r²SCAN+rVV10 predicts that the (001) surface plane of zinc tin oxide (Zn₂SnO₂) [P2/m] has a surface energy of 0.45 J/m^2.
r2SCAN predicts that the (021) surface plane of yttrium germanide (YGe₃) [Cmcm] has a surface energy of 0.86 J/m^2.
r2SCAN predicts that the Ti₃Hf₆Sc₃AsTe₂₃ (0001) surface [P31m] has a surface energy of 0.07 J/m^2.
r2SCAN predicts that the (321) surface plane of Th₄ZrAgIn₂ intermetallic [I4/mcm] has a surface energy of 1.20 J/m^2.
r2SCAN gives the ZnCuAgSiS₄ (10-1) surface [P2₁/c] a surface energy of 0.36 J/m^2.
r2SCAN predicts that the (120) surface of NaAg2Mg2Ga3S8 [P2] has a surface energy of 0.53 J/m^2.
r2SCAN predicts that the (110) surface plane of Cd₂Nb₂O₇ (cadmium pyroniobate) [Ima2] has a surface energy of 1.08 J/m^2.
r2SCAN predicts that the MgCaSrTeO₆ (011) surface [Pc] has a surface energy of 1.39 J/m^2.
r²SCAN+rVV10 gives the (110) surface of CuAlS2 [Pna21] a surface energy of 0.76 J/m^2.
r2SCAN gives the VNb₁₁Si₁₁B (231) surface [Imm2] a surface energy of 1.53 J/m^2.
r2SCAN gives the (20-1) surface plane of lanthanum rhodium carbide (La₃RhC₄) [C2/m] a surface energy of 0.95 J/m^2.
r2SCAN gives the Heusler AlMnPd₂ (111) surface [Fm-3m] a surface energy of 1.64 J/m^2.
r2SCAN predicts that the (11-1) surface plane of lanthanum aluminum titanium oxide (La₅Al₃Ti₃O₁₈) [C2/m] has a surface energy of 1.39 J/m^2.
r2SCAN gives the (131) surface plane of PrPdGa₂ intermetallic [Cmcm] a surface energy of 1.14 J/m^2.
r2SCAN gives the BeAg₂SiTe₄ (101) surface [I-4] a surface energy of 0.32 J/m^2.
PBEsol predicts that the (01-15) surface plane of nickel gallium germanide (Ni₄Ga₂Ge₅) [R-3m] (NSP calculation) has a surface energy of 0.93 J/m^2.